DFT results

RPBE + harmonic transition-state theory on rescaled r2SCAN geometries and vibrations predicts that migration of the H interstitial in tetragonal TaTiN2 in I41/amd, tetragonal (no tunneling, in the fastest direction, within the (001) plane, under 1 bar of H2, as if the solution stayed dilute and no compound formed) (remark: not checked against measurements; the real crystal is probably full of vacancies, unlike this ideal one) has a log10 permeability in atoms/(m·s) at 100 °C of -21.7, a log10 permeability in atoms/(m·s) at 400 °C of -3.6 and a log10 permeability in atoms/(m·s) at 800 °C of 4.8.

HSE06 on r2SCAN geometries predicts that an O atom (bonded to 1 In and 3 Zn; 3.73 Å from the defect) at an O vacancy (charge +2; the missing O was bonded to 2 In and 2 Zn; nearest metals In at 2.2 Å, Zn at 2.2 Å, In at 2.4 Å, Zn at 2.5 Å and Zn at 3.2 Å) in amorphous indium-zinc oxide (1:5 In:Zn) (remark: such values missed their lab check; a learned potential made the glass; the structure isn't a minimum in HSE06) has a nuclear quadrupole coupling constant C_Q of ¹⁷O of 1.80 MHz.

harmonic transition-state theory on r2SCAN+rVV10//rev-vdW-DF2 predicts that the reaction Mo((CH3)3CN)2(N(CH3)2)2* → Mo((CH3)3CN)2(N(CH3)2)* + N(CH3)2* on Si-terminated tetragonal MoSi2(112) precovered with 1.8 (CH3)3CN per nm² (1.65 nm² cell) (remark: the same calculation in rev-vdW-DF2 missed its lab check on clean surfaces' barriers; the barrier may be far too high, as the path may not begin at the reactant's lowest pose; the surface itself rearranges; the layer rearranges into a higher form than its reference, and a lower one may exist; may be too fast, as any rise to the separated fragments isn't counted) has a log10 of the reactive uptake coefficient at 300 °C, excluding site blocking by the layer of -4.4.

r2SCAN on r2SCAN+rVV10 geometries predicts that intact adsorbed Al(OiPr)3 on hydroxylated α-Al2O3(0001) surface with 15.3 bridging OH groups per nm² (coverage 0.73 per nm²) has a vacuum level (VL) shift due to the adsorbate, referenced to the adsorbate-free surface of 0.13 eV.

r2SCAN+rVV10 gives Pca2₁ ZrO2 with 12.5% Sc on cation sites, compensated by vacancies on 3.12% of O sites (clamped to the polar phase's (111) plane at 0% biaxial strain, in its own lowest orientation, one quasi-random Zr28Sc4O62 cell) (remark: not checked against measurements; the best-oriented polar phase is strongly distorted) a minimum pseudocubic lattice parameter of 5.065 Å, a second-longest pseudocubic lattice parameter of 5.107 Å and a long-axis lattice parameter of the pseudocubic cell of 5.233 Å.

HSE06 ΔSCF gives a Ge atom (bonded to 1 P at 2.40 Å and 3 Ge at 2.45 to 2.48 Å; bonded to the added P; 2.0 Å into the Ge from the interface) at a Ge dangling bond (backed by two Ge and one O) with P in place of the Ge (charge 0; 0.6 Å into the Ge from the interface) in a stack of Ge(001) with an overlayer of SiO2 (remark: atoms' shifts narrowly missed their lab check; one small model of the interface) a Ge 2p binding energy shift with respect to the same atom without the defect of 0.10 eV.

rev-vdW-DF2 predicts that a bilayer of SnSSe (Se-Sn-S from the bottom) on ZrS2 in AbC BcA stacking (sites lettered from the bottom, anions in capitals, strained to a common lattice) (remark: not checked against measurements) has an electrostatic potential step Δφ across the slab (vacuum above minus below) of -368.0 mV, an interlayer shear mode (SM) frequency for rigid layers of 12.6 cm⁻¹ and an ω_LBM (rigid layers) of 33.7 cm⁻¹.

r2SCAN meta-GGA gives an O atom (bonded to 3 In and 1 Zn; 3.97 Å from the defect) at an O vacancy holding one H (charge +1; as H on metal; the missing O was bonded to 4 In; nearest metals In at 2.0 Å, In at 2.3 Å, In at 2.5 Å, In at 2.9 Å and Zn at 3.4 Å) in amorphous indium-zinc oxide (5:1 In:Zn) (remark: not checked against measurements; a learned potential made the glass; without the cell's charged background, about 0.2 eV higher per unit of positive charge; with the core hole its sign may differ) an initial-state contribution to the O 1s binding energy shift from the average over O atoms in the defect-free film of -0.11 eV and a defect-induced initial-state shift in the O 1s binding energy of the same atom of 0.04 eV.